{"compound": "Ca3CdTe4", "space_group": "P-43m", "method": "DD-r2SCANH with spin-orbit coupling", "Eg^dir − Eg (DD-r2SCANH) [eV]": 0.00}
{"compound": "Mg3MoN4", "space_group": "Pmn21", "method": "DD-r2SCANH with spin-orbit coupling", "Eg^dir − Eg (DD-r2SCANH) [eV]": 0.06}
{"compound": "BeLiN", "space_group": "P2_1/c", "method": "DD-r2SCANH", "Eg^dir − Eg (DD-r2SCANH) [eV]": 0.27}
{"compound": "HgO3Te", "space_group": "P-1", "method": "DD-r2SCANH with spin-orbit coupling", "Eg^dir − Eg (DD-r2SCANH) [eV]": 0.27}
{"compound": "AlInTe3", "space_group": "Cc", "method": "DD-r2SCANH with spin-orbit coupling", "Eg^dir − Eg (DD-r2SCANH) [eV]": 0.32}
{"compound": "Bi2Ge3O9", "space_group": "P63/m", "method": "DD-r2SCANH with spin-orbit coupling", "Eg^dir − Eg (DD-r2SCANH) [eV]": 0.00}
{"compound": "GaP", "method": "DD-r2SCANH with spin-orbit coupling", "Eg^dir − Eg (DD-r2SCANH) [eV]": 0.56}
{"compound": "Be2MgTe3", "space_group": "Cc", "method": "DD-r2SCANH with spin-orbit coupling", "Eg^dir − Eg (DD-r2SCANH) [eV]": 0.59}
{"compound": "P11Tl3", "space_group": "Pbcn", "method": "DD-r2SCANH with spin-orbit coupling", "Eg^dir − Eg (DD-r2SCANH) [eV]": 0.18}
{"compound": "ordered Mg0.8Cd0.2Se", "space_group": "R3m", "method": "DD-r2SCANH with spin-orbit coupling", "Eg^dir − Eg (DD-r2SCANH) [eV]": 0.00}
{"compound": "Ga2Te3", "space_group": "Cc", "method": "DD-r2SCANH with spin-orbit coupling", "Eg^dir − Eg (DD-r2SCANH) [eV]": 0.21}
{"compound": "AlAsO4", "space_group": "I-4", "method": "DD-r2SCANH with spin-orbit coupling", "Eg^dir − Eg (DD-r2SCANH) [eV]": 0.00}
{"compound": "N6WZr3", "space_group": "Iba2", "method": "DD-r2SCANH with spin-orbit coupling", "Eg^dir − Eg (DD-r2SCANH) [eV]": 0.00}
{"compound": "BeCaCd2O4", "space_group": "I-42m", "method": "DD-r2SCANH with spin-orbit coupling", "Eg^dir − Eg (DD-r2SCANH) [eV]": 0.05}
{"compound": "AsIn3Te6", "space_group": "P-1", "method": "DD-r2SCANH with spin-orbit coupling", "Eg^dir − Eg (DD-r2SCANH) [eV]": 0.12}
{"compound": "In2S2Te", "space_group": "I4_1md", "method": "DD-r2SCANH with spin-orbit coupling", "Eg^dir − Eg (DD-r2SCANH) [eV]": 0.00}